DFT results

[HSE06] tetragonal hafnium silver silicide HfAgSi2 (P4/nmm, No. 129), lattice parameters set to HfCuSi2 values (remark: doubtful: the k-mesh, or the interpolation on it, may be too coarse): DOS within ~0.2 eV of E_F = 0.351 states/eV per atom
[BEEF-vdW] 1T-TaTe2 (P-3m1, No. 164): DOS within ~0.2 eV of E_F = 0.639 states/eV per atom, average electron speed at the Fermi level = 4.738 10⁵ m/s, relative energy vs. the P63/mmc polymorph = 8.08 meV atom⁻¹
[WC] tetragonal intermetallic ZrIr2Co (P4/mmm, No. 123), -3.6% biaxial strain in (100), no Poisson relaxation (remark: doubtful: the average over energy may be far from the value at the Fermi level itself, and can even change the other way): DOS within ~0.2 eV of E_F = 0.818 states/eV per atom
[r2SCAN] TiPd3 (Pmmn), +3% biaxial strain in the (001) plane (remark: doubtful: the average over energy may be far from the value at the Fermi level itself, and can even change the other way): DOS within ~0.2 eV of E_F = 0.525 states/eV per atom
[GW (G0W0@PBEsol)] hexagonal molybdenum tantalum sulfide MoTaS4 (P-6m2, No. 187): DOS within ~0.2 eV of E_F = 0.355 states/eV per atom
[N12] tetragonal silver selenide AgSe (I4/m, No. 87): DOS within ~0.2 eV of E_F = 0.331 states/eV per atom
[r2SCAN] RuNi4Al5 (P4/mmm), -0.75% uniaxial strain along [001]: DOS within ~0.2 eV of E_F = 0.466 states/eV per atom, energy relative to the unstrained structure = 0.374 meV atom⁻¹, uniaxial stress (tension positive) = -1.055 GPa
[PBEsol] rhombohedral intermetallic PdCu (R-3m, No. 166), at 3 GPa: DOS within ~0.2 eV of E_F = 0.465 states/eV per atom, average electron speed at the Fermi level = 6.442 10⁵ m/s